First-principles data

C (Fd-3m), Ge-H pair (Ge_C–H_i), total magnetic moment 1 μB for q = 0 and 0 μB for q = -1, metastable configuration at q = 0 by DD-r2SCAN (remark: the pair isn't bound at some charges) -> (0/−1) acceptor level above the valence band 4.07 eV, (0/−1) acceptor level below the conduction band 1.51 eV
zircon-type HfSiO4, Cu incorporated on the Hf sublattice (Cu_Hf), spin-polarized, total moment 1 μB at charge state -2 and 0 μB at charge state -3 by HSE06 -> (−2/−3) triple acceptor level above the valence band 5.28 eV, (−2/−3) triple acceptor level below the conduction band 1.96 eV
polar orthorhombic (Pca21) Hf0.5Zr0.5O2 with Er on 6.25% of the cation sites and compensating vacancies on 1.56% of the O sites, clamped to the polar phase's (001) plane at +2% biaxial strain, in its own lowest orientation, one quasi-random Hf15Zr15Er2O63 cell by LDA (remark: not checked against measurements) -> smallest of the three pseudocubic lattice parameters 4.945 Å, median of the three pseudocubic lattice parameters 5.111 Å, longest pseudocubic lattice constant 5.310 Å
H-terminated Ge(111) with one H per top-layer Ge atom, etch step I(g) → I (on the site's own Ge), with none of the surface's bonds parted (the first reaction of I• near the Ge-Ge back bond of (*Ge)3GeI), A = 1.25 nm² per surface cell by RPBE//r2SCAN+rVV10 (remark: not checked against measurements; its electronic state is in doubt; the product is barely a minimum; without the halogen atom's spin-orbit coupling) -> ΔE from the separated reactants to the product 0.13 eV
hydroxylated α-cristobalite SiO2(101) with 4.9 single silanols per nm², reaction O-SiHCl2* + OH → O-SiHCl(OH)* + Cl (ligand's substitution by a radical; following O-H* + SiHCl3 → O-SiHCl2* + HCl; the grafted Si is bonded to one O of the surface), lateral cell area of 1.63 nm² by HSE06-D3(BJ)//r2SCAN+rVV10 (remark: not checked against measurements; an electron probably moves on adsorption; the surface has already gained unpaired spins) -> reactant adsorption energy (negative if bound) -1.10 eV
S migration along a Σ3 [1-10](112) symmetric tilt boundary of bcc-Mo by r²SCAN (remark: this method missed its lab check) -> ΔE for moving the solute from its most stable bulk Mo site to the segregation site (negative = downhill) -0.66 eV
Si-N bond breaking in silicon nitride (modeled by the cluster Si(NH2)F2-NHSiH3) by an aqueous etchant of HF plus H3PO4, 3 additional explicit water molecules, 1 M preassociated etchant, associative pathway by r2SCAN-D4/SMD//B3LYP-D4 (remark: this method missed its lab check) -> Gibbs free energy of association of the separated reactants into the reactant complex at 25 °C 25.3 kJ mol⁻¹, relative free energy ΔG of the adduct IM1 at 25 °C (separated reactants taken as zero) -45.9 kJ mol⁻¹, TS2 free energy at 25 °C referenced to infinitely separated reactants (Si-F bond forming, 2 H transfers) -5.8 kJ mol⁻¹, free energy of intermediate 2 (an adduct) with respect to the isolated reactants at 25 °C -42.3 kJ mol⁻¹, Gibbs energy ΔG of transition state 3 (involving 2 hydrogen transfers) at 25 °C referenced to the reactants at infinite separation -43.7 kJ mol⁻¹, G(INT3, adduct) − G(separated reactants) at 25 °C -104.1 kJ mol⁻¹
O vacancy with 2 F atoms added near the interface between amorphous Al2O3 and β-Ga2O3(-201), at a depth of 0.7 Å in amorphous Al2O3 from interface 2 by r²SCAN (remark: one site in one model; includes a wider rearrangement of the stack; not checked against measurements) -> binding energy (positive if bound) relative to 2 separate atoms of interstitial F 4.5 Å into the β-Ga2O3 (Fermi level at the CBM of β-Ga2O3) 6.63 eV
AlN, B-C pair (B_Al–C_N), Cs geometry, charge q = +2 by HSE06 at r2SCAN's lattice -> ⟨d(B–N)⟩ over 2 N neighbors of the defect B 1.502 Å, C-B bond distance at the defect site 1.542 Å
pre-reactive complex for the protonolysis reaction Hf(NH2)2F2 + NH3 → Hf(NH2)3F + HF in the gas phase, spin singlet by r2SCAN-D4//ωB97X-D3(BJ) (remark: not checked against measurements) -> ΔH(298 K) relative to separated reactants -77.1 kJ mol⁻¹
amorphous In-Zn-O with In:Zn = 5:1, H atom (neighbours Zn at 1.74 Å (which has 4 O), In at 2.00 Å (4 O); nearest O at 2.80 and 2.85 Å) at an O vacancy holding one H (charge +1; as H on metal; the missing O was bonded to 2 In and 1 Zn; nearest metals Zn at 1.9 Å, In at 2.2 Å, In at 2.5 Å, Zn at 3.2 Å and In at 3.2 Å) by LAK on r2SCAN geometries (remark: such values missed their lab check, which had only other elements; a learned potential made the glass) -> electric quadrupole coupling constant C_Q of the ²H nucleus 0.041 MHz, η (EFG) 0.57
gaseous BMe2Br, name: bromodimethylborane by G0W0@ωB97X-D3(BJ)//ωB97X-D3(BJ) (remark: not checked against measurements) -> vertical ionization energy from occupied level 10 (counted from the HOMO, degenerate levels as one) 22.6 eV, vertical ionization energy from occupied level 11 (counted from the HOMO, degenerate levels as one) 23.2 eV, vertical ionization energy from occupied level 12 (counted from the HOMO, degenerate levels as one) 24.2 eV
HfZrO4 (Pc), La on Zr's site next to a vacancy of O, polar orthorhombic phase, Hf and Zr in alternate (001) planes, charge +1, on the O site with 2 Zr at 2.04 to 2.16 Å and 1 Hf at 2.13 Å, atom: O with 2 Hf at 2.10 to 2.22 Å, 1 Zr at 2.17 Å and 1 La at 2.45 Å, 2.4 Å from the defect by HSE06 ΔSCF on r2SCAN geometries (remark: such values missed their lab check) -> O 1s BE shift referenced to the same crystallographic site in the pristine host -0.28 eV, O 1s core-level shift with respect to the site-averaged pristine bulk value -0.05 eV
B3-type AlN with cation-site occupancies of 4.17% Ga and 4.17% Y, unstressed, disorder represented by a single Al44Ga2Y2N48 quasirandom cell by r²SCAN (remark: not checked against measurements) -> a 4.412 Å
amorphous In-Zn-O with In:Zn = 1:5, O atom (bonded to 4 Zn; 2.79 Å from the defect) at an O vacancy holding two H (charge 0; as two H on metals; the missing O was bonded to 2 In and 2 Zn; nearest metals Zn at 1.9 Å, In at 2.2 Å, In at 2.5 Å, Zn at 2.7 Å and Zn at 3.6 Å) by LAK on r2SCAN geometries (remark: such values missed their lab check; a learned potential made the glass) -> ¹⁷O quadrupolar coupling constant C_Q 3.50 MHz
the reaction Ru(EtCp)2* → Ru(EtCp)* + (EtCp)* on Al-terminated RuAl(100) precovered with 2.5 CH3 per nm², 1.61 nm² cell by harmonic transition-state theory on RPBE//rev-vdW-DF2 (remark: the saddle has no imaginary mode on a rigid slab; DFT didn't follow the whole path; may be too fast, as any rise to the separated fragments isn't counted; the reactant is unbound in this method, so this means little) -> decadic logarithm of the forward rate coefficient in s⁻¹ at 200 °C -14.3, decadic logarithm of the forward rate coefficient in s⁻¹ at 300 °C -9.7, decadic logarithm of the forward rate coefficient in s⁻¹ at 400 °C -6.5
one adsorbed V atom on an Ni(111) substrate by r2SCAN+rVV10 (remark: this method missed its lab check on metal adatoms; functionals disagree on its spin) -> energy change on adsorbing an isolated atom on the surface (negative if bound) -3.801 eV
gas-phase abstraction Co(EtCp)2 + H → Co(cyclo[C(CHCH3)CHCHCHCH])(EtCp) + H2 by r2SCAN-D4//ωB97X-D3(BJ) (remark: the same calculation in ωB97M-V missed its lab check on transition metals' reaction enthalpies) -> enthalpy change of the reaction at 298 K -78.7 kJ mol⁻¹
hexagonal La2O3 (P-3m1), Ge-Si pair (Ge_La–Si_La), charge 0, C1 but nearly Cs symmetry, local vibrational mode: the highest of 4 found about its light atoms, mainly a stretch of O-Si by PBEsol at r2SCAN's lattice (remark: its lab check passed, but had no case like this) -> vibrational frequency in the harmonic approximation 851 1/cm
O vacancy close to the Ge(001)/GeO2 interface, 4.1 Å into a-GeO2 from interface 1, 2 Ge neighbors, EF = E_VBM(Ge), O2 molecule reference by HISS (remark: one site in one model; not checked against measurements) -> formation energy (q = 0) 3.49 eV
a shorted capacitor of wurtzite Al0.75Y0.25N (0001) between Mo(110) electrodes, 8 cation planes thick, ordered alloy with zigzag chains of the rarer cation, bcc Mo strained to fit the film, single domain by r2SCAN+rVV10 (remark: not checked against measurements) -> lower principal value of the electrode's lattice-mismatch strain when fitted to the film (positive if stretched) -5.1 %, max. principal electrode strain for lattice matching to the film (tensile > 0) 2.3 %
baddeleyite (ZrO2), Hf-N pair (Hf_Zr–N_O), charge -1, on the O site with 4 Zr at 2.15 to 2.27 Å, atom: N with 3 Zr at 2.12 to 2.19 Å, 1 Hf at 2.18 Å and 4 O at 2.60 to 2.72 Å, part of the defect by r²SCAN -> net Bader charge on N in the ground state -1.68 e
second transition state in the aqueous cleavage of the Si-Si bond of SiH2-SiH2 in the ring SiH2(SiH2)5 (a cluster model of amorphous silicon) by HF, 3 further explicit waters, etchant at 1 mol/L, associative path; at this point: Si-Si breaks and H transfer by B3LYP-D4/C-PCM -> Si–Si distance to the leaving group 3.463 Å, imaginary-mode frequency νi (magnitude) 689 1/cm
the reaction ZnCl2* → ZnCl* + Cl* on Ru(0001) precovered with 15.7 Zn per nm², 1.02 nm² cell by harmonic transition-state theory on RPBE//rev-vdW-DF2 -> decadic logarithm of the forward rate coefficient in s⁻¹ at 200 °C 11.8, decadic logarithm of the forward rate coefficient in s⁻¹ at 300 °C 11.9, decadic logarithm of the forward rate coefficient in s⁻¹ at 400 °C 11.9, 300 °C reverse rate constant per site at unit coverages, log10(k/s⁻¹) 11.2, log10 of the reactive sticking coefficient at 300 °C -2.2